Computed values

| Crystal | Case | Functional | Nearest-neighbour distance from the molecule's Mo to surface W [Å] | Nearest-neighbour distance from the molecule's O to surface W [Å] | z(Mo, precursor) − z(top heavy atom, undisturbed layer) [Å] | net Bader charge of the adsorbed molecule [e] |
|---|---|---|---|---|---|---|
| W(110) surface covered by half a monolayer of oxygen on triply coordinated sites in a (2×1) pattern | MoO2Cl2 adsorbed on a full inhibitor layer of (dimethylamino)trimethylsilane (bound by SiMe3(NMe2) → SiC3H9* + C2H6N*; 1.2 per nm²), less one molecule per cell,, A = 1.70 nm² per cell | r2SCAN+rVV10 | 2.89 | 2.05 | -1.1 | -1.00 |